- MoReS3Se (No. 10), 2D sheet, N = 4 layers: r2SCAN+D3(BJ) mean NN distance 2.399 Å, vertical distance between the top and bottom atoms 21.89 Å, average spacing between neighboring layers 6.223 Å
- Y2GeAs, (010) surface slab, about 11 Å thick, orientation given in the ordered crystal's axes, with lutetium in place of the outermost yttrium: GGA-PBEsol mean NN distance 2.815 Å, vertical distance between the top and bottom atoms 8.496 Å, nearest-neighbour distance from a substitution site to the rest of the slab 2.902 Å
- BaMo3Se3(10-10) (No. 176), 7.7 Å thick film: r²SCAN mean NN distance 2.722 Å, slab thickness between the outermost nuclei 5.683 Å, shortest nearest-neighbor distance 2.632 Å
- HfTaV2S8 (No. 10), 2D sheet, N = 2 layers: r2SCAN+D3(BJ) mean NN distance 2.416 Å, vertical distance between the top and bottom atoms 8.745 Å, average spacing between neighboring layers 5.780 Å
- LaRhGa3(100) (No. 107), 6.4 Å thick film: r²SCAN mean NN distance 2.621 Å, slab thickness between the outermost nuclei 4.593 Å, shortest nearest-neighbor distance 2.447 Å
- CdGePAs(010) (No. 9), 8.2 Å thick film: HSE mean NN distance 2.410 Å, slab thickness between the outermost nuclei 7.224 Å, shortest nearest-neighbor distance 2.309 Å
- Pd2NiSb6(10-10) (No. 162), 5.7 Å thick film: r²SCAN mean NN distance 2.538 Å, slab thickness between the outermost nuclei 3.370 Å, shortest nearest-neighbor distance 2.507 Å
- La6IrCo (R-3), (10-10) surface, 7.8 Å film: r²SCAN mean NN distance 2.661 Å, slab thickness between the outermost nuclei 6.340 Å, shortest nearest-neighbor distance 2.200 Å